crystal  symmetry  method  remark  result
Ni(111)/ML Bi<sub>2</sub>Te<sub>3</sub>  -  r2SCAN+rVV10 with HSE06 band edges  this method failed a lab check: a barrier's change between two contacts, against spectra  E<sub>c</sub> − E<sub>F</sub> at the interface -0.82 eV; E<sub>F</sub> − E<sub>v</sub> at the interface 1.258 eV
hexagonal AlAuS<sub>2</sub>  No. 194  r2SCAN + SOC  -  number density of carriers of each sign without doping at 900 K 1.4e+15 cm^-3
LaCeCu2O2Te2  Pm  r²SCAN  -  ⟨q<sub>Bader</sub>⟩(La) 2.01 e; ⟨q<sub>Bader</sub>⟩(Ce) 1.99 e; ⟨q<sub>Bader</sub>⟩(Cu) 0.22 e; ⟨q<sub>Bader</sub>⟩(O) -1.35 e; ⟨q<sub>Bader</sub>⟩(Te) -0.87 e
orthorhombic Cu<sub>3</sub>Ni  No. 65  r²SCAN  -  mean-field ordering temperature 145 K; asymptotic Curie temperature 144 K